Calculated properties

With rSCAN, we obtain for fluorite-type SnO2 in Fm-3m (remark: doubtful: it includes the strain energy of another functional's geometry) a total energy with respect to the rutile-type structure of 269.5 meV atom⁻¹.
Calculations on GeO2 in Fm-3m with LDA yield a total energy with respect to the rutile-type structure of 708.6 meV atom⁻¹.
With rSCAN, we obtain for β-cristobalite O2Si in #122 (remark: doubtful: it includes the strain energy of another functional's geometry) a total energy with respect to the rutile-type structure of -117.6 meV atom⁻¹.